Computed values

r2SCAN meta-GGA predicts that ScAgZnAl [F-43m] (on the lattice of ScCuZnAl) has a mean distance to the nearest neighbour of 2.705 Å and a mean distance from the Ag site to its 8 nearest neighbours of 2.705 Å. r2SCAN meta-GGA predicts that YNi4SnAl2 [R-3m] (at the lattice parameters of YNi4GaAl2) has a mean distance to the nearest neighbour of 2.463 Å and a mean distance from the Sn site to its 8 nearest neighbours of 2.548 Å. HSE06 hybrid DFT gives Cs2AuH5 [I4mm] (-3% (001) biaxial strain, out-of-plane dimension fixed) a mean distance to the nearest neighbour of 2.035 Å, a shortest distance from Cs to its first shell of neighbours of 3.080 Å and a longest distance from Cs to its first shell of neighbours of 3.288 Å. r2SCAN meta-GGA gives RbCoF3 [P4/mmm] (on the lattice of KCoF3) a mean distance to the nearest neighbour of 2.180 Å and a mean distance from the Rb site to its 12 nearest neighbours of 2.852 Å.